Computed values

bare (0001) face of ruthenium, reaction WCl5 → WCl3* + Cl* + Cl* (in which further bonds part too), 1.01 nm² cell | RPBE//r²SCAN+rVV10 (remark: not checked against measurements; other bonds change too) | reaction energy from the separated reactants to the adsorbed products -3.06 eV
the reaction NH3* → NH2* + H* on Mo(110) precovered with 2.3 (Cp) per nm², 1.75 nm² cell | optB88-vdW//rev-vdW-DF2 (remark: not checked against measurements) | energy change of the surface reaction, each species adsorbed on its own -0.92 eV
α-cristobalite SiO<sub>2</sub>(101) with 4.9 single Si-OH groups per nm², reaction O-H* + O-HfCl3* → (O)2HfCl2* + HCl (later ligand exchange; following O-H* + HfCl4 → O-HfCl3* + HCl; the grafted Hf is bonded to one O and one OH of the surface), 1.63 nm² cell | RPBE//r²SCAN+rVV10 (remark: not checked against measurements) | net reaction energy to the desorbed, separated products 0.22 eV | reaction energy with products still adsorbed 0.36 eV | energy required to desorb the gaseous product -0.13 eV